DFT results

HSE06 gives LaAlTiO5 in C2/c, no. 15 (-3% biaxial strain in the (001) plane) a computed min. direct gap of 5.313 eV, a harmonic mean of the directional hole effective masses of 2.708 mₑ, an E_strain of 20.67 meV per atom and an avg. in-plane stress (+ = tension) of -8.757 GPa.

HSE06 predicts that Sr2Ga2Bi in Cmmm (+1% biaxial strain in the (001) plane) has a V/N of 29.9 Å3/atom.

r²SCAN+D3(BJ) predicts that Pt3TeS3Se2 in P3m1, no. 156 has a formation energy from the elements of -0.43 eV atom⁻¹.

PBEsol gives W6PtAl in Pm-3 a computed E_g of 0.00 eV.

PET-OMat-S+D3(BJ) (machine-learned potential) predicts that LiVPO5 in Aem2 has a V/N of 11.0 Å3/atom.

HSE06 gives TaV5Rh2 in P-4m2, no. 115 (+2% biaxial strain in the (001) plane, other dimensions held) a computed E_g of 0.00 eV.

MACE-MPA-0 (machine-learned potential) predicts that Cu2Ga2STe3 in Pc, no. 7 (P1 order with 42% unlike pairs) has a V/N of 25.9 Å3/atom.

HSE03 predicts that Y2TeS in R3m, no. 160 has a frequency of the lowest Γ-point optical mode (negative values denote imaginary frequencies) of 125.2 cm⁻¹.

r2SCAN predicts that Sr2NbIrO6 in Fm-3m has a formation energy from the elements of -2.64 eV atom⁻¹.

r²SCAN+rVV10 predicts that Ni4Cd3Al in I4/mmm, no. 139 (on the lattice of Pd4Cd3Al) has a density of states within about 0.2 eV of the Fermi energy of 0.564 states/eV per atom.

HSE06 predicts that BiSeO in I4/mmm, no. 139 (remark: doubtful: it includes the strain energy of another functional's geometry) has a formation energy from the elements of -0.75 eV atom⁻¹.

PBEsol gives FePt3Co12 in P4/mmm, no. 123 a crystal density of 12.24 g/cm^3, a nearest-neighbor distance averaged over all atoms of 2.504 Å, a lattice constant a of 3.577 Å, a unit-cell edge length c of 14.30 Å and an avg. NN distance at the Co site (12 neighbors) of 2.529 Å.